With rev-vdW-DF2, we obtain for solid Y(C15H26NSi)(C4H14NSi2)2 (C15H26NSi has SMILES Cc1c(C)c(C)[c-]([Si](C)(C)N2CCCC2)c1C, C4H14NSi2 has SMILES C[SiH](C)[N-][SiH](C)C) (molecular crystal, space group P21/c, 4 formula units per primitive cell) an average length of the Y–N bonds of 2.386 Å, an average length of the Y–C bonds of 2.680 Å, a nearest C–H distance between neighboring molecules of 2.70 Å, a shortest intermolecular H···H distance of 2.19 Å and a nearest Si–H distance between neighboring molecules of 3.33 Å.